First-principles data

We ran PBEsol on HSE06+D3(BJ) geometries on an S vacancy (charge -2; spin moment 2 μB; 1.5 Å into the monolayer MoS2 from the interface; nearest its centre are Mo at 2.3 Å, Mo at 2.4 Å and Mo at 2.5 Å) in a stack of amorphous HfO2 on monolayer MoS2 (remark: atoms' shifts narrowly missed their lab check; one small model of the interface) and found that its Mo 3d ΔBE due to the defect (initial state, single atom, r = 2.3 Å from the defect centre) is -1.26 eV, its Mo 3d ΔBE due to the defect (initial state, single atom, r = 2.4 Å from the defect centre) is -1.22 eV, its Mo 3d ΔBE due to the defect (initial state, single atom, r = 2.5 Å from the defect centre) is -1.24 eV, its defect-induced ΔEB(S 2p) (initial state, averaged over 2 atoms 3.0 Å from the defect center) is -0.69 eV, its defect-induced chemical shift of the sulfur 2p binding energy (initial state, one atom, lower-valued of 2 environments at 3.1 Å from the defect centre) is -1.00 eV and its mean initial-state S 2p core-electron binding energy shift (ΔCEBE) induced by the defect on 2 atoms lying 3.1 Å from its centre, the higher in value of 2 classes at that radius is -0.68 eV.